First-principles data

Calculations on PdPt2 (P-3m1) with PW91 yield a near-Fermi-level density of states (DOS, window half-width ≈ 0.2 eV) of 1.766 states/eV per atom and an avg. Fermi velocity vF of 3.562 10⁵ m/s.

Calculations on CoPd3 (P63/mmc) with SCAN yield a near-Fermi-level density of states (DOS, window half-width ≈ 0.2 eV) of 1.044 states/eV per atom, a spin polarisation of the electronic states near the Fermi level of -74.93 % and a largest local spin magnetic moment μ_spin of 2.302 Bohr magnetons. As measured, CoPd3 (phase not stated) has an ordered moment of 2 μB (for Co, neutron diffraction).

With r²SCAN+rVV10, we obtain for Pb4C3Ge (P-43m) a near-Fermi-level density of states (DOS, window half-width ≈ 0.2 eV) of 0.162 states/eV per atom.

Calculations on CoNiCuAl3 (P4mm) with GGA-PBEsol yield a near-Fermi-level density of states (DOS, window half-width ≈ 0.2 eV) of 0.328 states/eV per atom, a spin polarisation of the electronic states near the Fermi level of 16.12 % and a largest local spin magnetic moment μ_spin of 0.387 Bohr magnetons.

Calculations on WReSTe3 (P3m1) with rSCAN yield a near-Fermi-level density of states (DOS, window half-width ≈ 0.2 eV) of 0.416 states/eV per atom.

Calculations on InBSb2 (R3m) (under 2 GPa) with GGA-PBE (remark: doubtful) yield a near-Fermi-level density of states (DOS, window half-width ≈ 0.2 eV) of 0.429 states/eV per atom.

Calculations on S (Pm-3m) with SCAN yield a near-Fermi-level density of states (DOS, window half-width ≈ 0.2 eV) of 0.442 states/eV per atom and an avg. Fermi velocity vF of 15.30 10⁵ m/s.

Calculations on CoNi2Cu2 (I4/mmm) with GGA-PBE yield a near-Fermi-level density of states (DOS, window half-width ≈ 0.2 eV) of 1.331 states/eV per atom, a spin polarisation of the electronic states near the Fermi level of -72.10 %, a largest local spin magnetic moment μ_spin of 1.702 Bohr magnetons, a Drude plasma energy ħω_p averaged over directions of 5.418 eV, an in-plane Drude plasma frequency of 5.565 eV and a Drude plasma energy ħω_p along the c axis of 5.112 eV.

Calculations on Ge3C (P2/m) (+2.4% (001) biaxial strain) with LDA yield a near-Fermi-level density of states (DOS, window half-width ≈ 0.2 eV) of 0.151 states/eV per atom.

Calculations on NbVS4 (P-6m2) with LDA yield a near-Fermi-level density of states (DOS, window half-width ≈ 0.2 eV) of 0.776 states/eV per atom, a spin polarisation of the electronic states near the Fermi level of -15.04 % and a largest local spin magnetic moment μ_spin of 0.583 Bohr magnetons.

Calculations on CdSiN2 (P-6m2) with PBE+D3(BJ) yield a near-Fermi-level density of states (DOS, window half-width ≈ 0.2 eV) of 0.480 states/eV per atom and an avg. Fermi velocity vF of 3.723 10⁵ m/s.

Calculations on LuAuGe (P63mc) with GGA-PBE (remark: doubtful) yield a near-Fermi-level density of states (DOS, window half-width ≈ 0.2 eV) of 0.150 states/eV per atom.

Calculations on L12 Pt3Fe (Pm-3m) with GGA-PBEsol (remark: not the ground state) yield a near-Fermi-level density of states (DOS, window half-width ≈ 0.2 eV) of 1.155 states/eV per atom, an avg. Fermi velocity vF of 3.146 10⁵ m/s, a spin polarisation of the electronic states near the Fermi level of -38.38 %, a Hill shear modulus of 90.98 GPa, a Young's modulus E in the Hill approximation of 244.1 GPa and an elastic constant C12 of 213.4 GPa.

Calculations on AgAl (Cmmm) (under 5 GPa) with GGA-PBE yield a near-Fermi-level density of states (DOS, window half-width ≈ 0.2 eV) of 0.267 states/eV per atom and an avg. Fermi velocity vF of 10.56 10⁵ m/s.

Calculations on SnSiGe2 (P2) with r²SCAN yield a near-Fermi-level density of states (DOS, window half-width ≈ 0.2 eV) of 0.368 states/eV per atom and an avg. Fermi velocity vF of 10.98 10⁵ m/s.

With rev-vdW-DF2, we obtain for Ni2GeSi (Pmc21) a near-Fermi-level density of states (DOS, window half-width ≈ 0.2 eV) of 0.300 states/eV per atom.

Calculations on FeCoPd2 (Fm-3m) (lattice parameters set to FeCoNi2 values) with GGA-PBE yield a near-Fermi-level density of states (DOS, window half-width ≈ 0.2 eV) of 1.387 states/eV per atom, an avg. Fermi velocity vF of 2.616 10⁵ m/s, a spin polarisation of the electronic states near the Fermi level of -56.85 % and a largest local spin magnetic moment μ_spin of 2.722 Bohr magnetons.

With MS2, we obtain for GeSi2C2Sn (P3m1) a near-Fermi-level density of states (DOS, window half-width ≈ 0.2 eV) of 0.303 states/eV per atom.

With r²SCAN+rVV10, we obtain for Ru2PtNi (P4/mmm) (+2.4% strain along [100], no Poisson relaxation) a near-Fermi-level density of states (DOS, window half-width ≈ 0.2 eV) of 1.578 states/eV per atom and an avg. Fermi velocity vF of 3.212 10⁵ m/s.

With revPBE, we obtain for RuCu (P3m1) a near-Fermi-level density of states (DOS, window half-width ≈ 0.2 eV) of 1.071 states/eV per atom.

Calculations on Co2PtSi6 (I4/mmm) with GGA-PBE yield a near-Fermi-level density of states (DOS, window half-width ≈ 0.2 eV) of 0.288 states/eV per atom.

With WC, we obtain for HfMoSe5 (I4mm) (under 1 GPa) a near-Fermi-level density of states (DOS, window half-width ≈ 0.2 eV) of 0.607 states/eV per atom.

With GGA-PBE, we obtain for TiMoCoAl5 (P4/mmm) (+1.5% uniaxial strain along [100], other dimensions held) a near-Fermi-level density of states (DOS, window half-width ≈ 0.2 eV) of 0.744 states/eV per atom, a strain energy of 1.771 meV per atom and a uniaxial stress (tension positive) of 2.783 GPa.

With GGA-PBE, we obtain for Fe2CoPd (P4/mmm) (-3.6% axial strain in the [001] direction) a near-Fermi-level density of states (DOS, window half-width ≈ 0.2 eV) of 0.683 states/eV per atom, an avg. Fermi velocity vF of 3.479 10⁵ m/s, a spin polarisation of the electronic states near the Fermi level of -59.27 % and a largest local spin magnetic moment μ_spin of 2.795 Bohr magnetons.

Calculations on a sheet of LuLaTe6 (-1.5% biaxial strain in its plane) with GGA-PBE yield a near-Fermi-level density of states (DOS, window half-width ≈ 0.2 eV) of 0.219 states/eV per atom, a strain energy of 6.014 meV per atom and an avg. in-plane σ2D (tension > 0) of -2.966 N/m.

With r²SCAN, we obtain for HfSi2 (P6/mmm) a near-Fermi-level density of states (DOS, window half-width ≈ 0.2 eV) of 0.490 states/eV per atom, an avg. Fermi velocity vF of 8.064 10⁵ m/s and a structural energy difference relative to the Cmcm form of 431.6 meV per atom.

Calculations on CdCuPF (P-6m2) with PW91 yield a near-Fermi-level density of states (DOS, window half-width ≈ 0.2 eV) of 0.240 states/eV per atom and an avg. Fermi velocity vF of 6.826 10⁵ m/s.

Calculations on MoSb (P-6m2) with LDA yield a near-Fermi-level density of states (DOS, window half-width ≈ 0.2 eV) of 0.484 states/eV per atom and an avg. Fermi velocity vF of 5.212 10⁵ m/s.

With r²SCAN, we obtain for CdMnSb2 (P4/nmm) (remark: doubtful) a near-Fermi-level density of states (DOS, window half-width ≈ 0.2 eV) of 0.368 states/eV per atom.

With LDA, we obtain for Cr2GaAs (P21) a near-Fermi-level density of states (DOS, window half-width ≈ 0.2 eV) of 1.092 states/eV per atom, a spin polarisation of the electronic states near the Fermi level of 15.07 % and a largest local spin magnetic moment μ_spin of 0.634 Bohr magnetons.

With GGA-PBE, we obtain for PtFeNi2 (R3m) a near-Fermi-level density of states (DOS, window half-width ≈ 0.2 eV) of 1.206 states/eV per atom, an avg. Fermi velocity vF of 2.807 10⁵ m/s, a spin polarisation of the electronic states near the Fermi level of -68.17 % and a largest local spin magnetic moment μ_spin of 2.785 Bohr magnetons.

With r²SCAN, we obtain for PtPdGeSi (Pmc21) (-0.8% axial strain in the [001] direction) a near-Fermi-level density of states (DOS, window half-width ≈ 0.2 eV) of 0.238 states/eV per atom, a strain energy of 0.625 meV per atom and a uniaxial stress (tension positive) of -1.461 GPa.